{"compound": "MnCu5Al", "space_group": "P4/mmm", "method": "r2SCAN", "remark": "not the ground state", "E_f [eV/atom]": 0.08}
{"compound": "Mo3NbAl2N2", "space_group": "P3m1", "method": "r2SCAN", "E_f [eV/atom]": -0.41}
{"compound": "La6InGa2", "space_group": "P-62m", "method": "PBEsol", "E_f [eV/atom]": -0.40}
{"compound": "TaZr4W5", "space_group": "P4/mmm", "method": "r2SCAN", "E_f [eV/atom]": 0.23}
{"compound": "VSiCSn", "space_group": "Pmm2", "method": "PBEsol", "E_f [eV/atom]": 0.81}
{"compound": "MnAl6Si2", "space_group": "P-62m", "method": "r2SCAN", "E_f [eV/atom]": 0.03}
{"compound": "Ag5Pt5Sn2", "space_group": "Pmmm", "method": "rSCAN", "remark": "doubtful: it includes the strain energy of another functional's geometry", "E_f [eV/atom]": -0.11}
{"compound": "Nb5Ag3", "space_group": "C2/m", "method": "PET-OMat-S (machine-learned potential)", "E_f [eV/atom]": 0.30}
{"compound": "TbPtC2", "space_group": "Amm2", "method": "PBEsol", "E_f [eV/atom]": -0.30}
{"compound": "NiCr2SnO6", "space_group": "R3", "method": "r2SCAN", "E_f [eV/atom]": -1.97}
{"compound": "Ti6Nb3FeCo2", "space_group": "Cmmm", "method": "mBEEF", "remark": "doubtful: it includes the strain energy of another functional's geometry", "E_f [eV/atom]": -0.19}
{"compound": "P2SeS2O2", "space_group": "C2/c", "method": "r2SCAN+D3(BJ)", "E_f [eV/atom]": -0.23}
{"compound": "Hf3Rh", "space_group": "Cmcm", "method": "r2SCAN+SOC", "E_f [eV/atom]": -0.37}
{"compound": "BaYCuNiO5", "space_group": "P4mm", "method": "r2SCAN", "E_f [eV/atom]": -2.23}
{"compound": "PtPdGeSi", "space_group": "Pm", "method": "r2SCAN", "E_f [eV/atom]": -0.53}
{"compound": "Ni2PdAgIn2", "space_group": "Amm2", "method": "MACE-MPA-0 (machine-learned potential)", "E_f [eV/atom]": -0.07}
{"compound": "MgAl2SiO6", "space_group": "R3", "method": "r2SCAN", "E_f [eV/atom]": -3.17}
{"compound": "LaAu", "space_group": "P63/mmc", "method": "PBEsol", "E_f [eV/atom]": -0.63}
{"compound": "BeZnGe2N4", "space_group": "Aem2", "method": "r2SCAN", "remark": "doubtful: two programs disagree under PBEsol", "E_f [eV/atom]": -0.50}
{"compound": "ScAuAg", "space_group": "I4mm", "method": "r2SCAN", "E_f [eV/atom]": -0.63}
{"compound": "Ti3AlC", "space_group": "Pm-3m", "method": "HSE06", "remark": "doubtful: it includes the strain energy of another functional's geometry", "E_f [eV/atom]": -0.69}
{"compound": "La3CuZn2CdSi2", "space_group": "Amm2", "method": "PET-MAD-S 1.6 (machine-learned potential)", "E_f [eV/atom]": -0.52}
{"compound": "Cu5Ag5Sn2", "space_group": "Pmmm", "method": "SevenNet-0 (machine-learned potential)", "E_f [eV/atom]": 0.04}
{"compound": "In6PN2Sb3", "space_group": "Cm", "method": "vdW-DF-cx", "E_f [eV/atom]": 0.16}